Task: estimate the AM05 result for Zr3TiIn2C2 (P3m1) (remark: doubtful: it includes the strain energy of another functional's geometry).
Answer: formation energy from the elements -0.7 eV atom⁻¹

Q: What does PBEsol give for γ-TaNO (+1.6% isotropic strain within the (100) plane)?
A: The energy difference ΔE with respect to the unstrained lattice is 7.369 meV/atom and the mean biaxial stress (tension positive) is 5.643 GPa.